First-principles data

Calculations on monoclinic InBr₂ in #12 with HSE06+BSE yield a binding energy Eb of the lowest-energy direct exciton of 0.587 eV, an energy of the first bright exciton of 2.629 eV and a n(589 nm) with excitonic effects of 2.471.
With HSE06+BSE, we obtain for rhombohedral HfLa₂MgO₆ in #148 (remark: doubtful) a binding energy Eb of the lowest-energy direct exciton of 0.675 eV, an energy of the first bright exciton of 5.734 eV and a n(589 nm) with excitonic effects of 2.128.
With HSE06+BSE, we obtain for orthorhombic AlBN₂ in #31 (+3% biaxial strain in the (100) plane) a binding energy Eb of the lowest-energy direct exciton of 0.386 eV and a n(589 nm) with excitonic effects of 2.247.
With HSE06+BSE, we obtain for tetragonal MgCsRbBr₄ in #107 a binding energy Eb of the lowest-energy direct exciton of 0.689 eV, an energy of the first bright exciton of 4.460 eV and a n(589 nm) with excitonic effects of 1.885.
Calculations on tetragonal Cs₂O₈IBr in #119 with HSE06+BSE yield a binding energy Eb of the lowest-energy direct exciton of 2.808 eV and an energy of the first bright exciton of 3.205 eV.
Calculations on monoclinic NbLuO₄ in #13 with HSE06+BSE (remark: doubtful) yield a binding energy Eb of the lowest-energy direct exciton of 0.922 eV and a n(589 nm) with excitonic effects of 2.269.
With HSE06+BSE, we obtain for monoclinic ZrHfO₄ in #11 (on the lattice of HfTiO4) a binding energy Eb of the lowest-energy direct exciton of 1.033 eV, an energy of the first bright exciton of 5.378 eV and a n(589 nm) with excitonic effects of 1.921.
Measurements on ZrO2 (tetragonal, P42/nmc) find a refractive index of 2.05 (film, visible region, approximate). Calculations on tetragonal ZrO₂ in #137 (+1% biaxial strain in the (100) plane) with G0W0+BSE yield a binding energy Eb of the lowest-energy direct exciton of 0.372 eV, an energy of the first bright exciton of 5.383 eV and a n(589 nm) with excitonic effects of 2.339.
Calculations on K2ScH5 in P4/mmm with HSE06+BSE yield a binding energy Eb of the lowest-energy direct exciton of 1.893 eV and an energy of the first bright exciton of 1.904 eV.
With HSE06+BSE, we obtain for trigonal Zn₂MgF₆ in #162 a binding energy Eb of the lowest-energy direct exciton of 1.546 eV, an energy of the first bright exciton of 6.184 eV and a n(589 nm) with excitonic effects of 1.533.
With HSE06+BSE, we obtain for trigonal TiSc₂SrO₆ in #164 (on the lattice of SrSc2HfO6) a binding energy Eb of the lowest-energy direct exciton of 0.628 eV, an energy of the first bright exciton of 2.727 eV and a n(589 nm) with excitonic effects of 2.393.
With HSE06+BSE, we obtain for rhombohedral TaLi₇O₆ in #146 (-2.4% biaxial strain in the (0001) plane) a binding energy Eb of the lowest-energy direct exciton of 1.914 eV, an energy of the first bright exciton of 4.361 eV and a n(589 nm) with excitonic effects of 2.001.
Calculations on tetragonal VLiBeO₄ in #82 with HSE06+BSE yield a binding energy Eb of the lowest-energy direct exciton of 2.184 eV, an energy of the first bright exciton of 3.562 eV and a n(589 nm) with excitonic effects of 1.961.
Calculations on tetragonal InAsO₄ in #82 with HSE06+BSE yield a binding energy Eb of the lowest-energy direct exciton of 1.222 eV, an energy of the first bright exciton of 3.819 eV and a n(589 nm) with excitonic effects of 1.752.
With HSE06+BSE, we obtain for cubic NbAlSr₂O₆ in #225 (+1.5% uniaxial strain along [111]) a binding energy Eb of the lowest-energy direct exciton of 0.721 eV and a n(589 nm) with excitonic effects of 2.197.
With HSE06+BSE, we obtain for rhombohedral YLi₂RbCl₆ in #148 (at 2 GPa) a binding energy Eb of the lowest-energy direct exciton of 1.832 eV, an energy of the first bright exciton of 5.216 eV and a n(589 nm) with excitonic effects of 1.781.